First-principles data

When GaAlW₂S₈ (space group Cm) (+6.75% shear strain between [010] and [100]) is calculated with r²SCAN (remark: without LO-TO splitting), the highest optical phonon frequency at Γ is 461 1/cm.
We ran GFN1-xTB (tight binding) on Ge7C (space group Pm) and found that its mean atomic volume is 21 A^3/atom.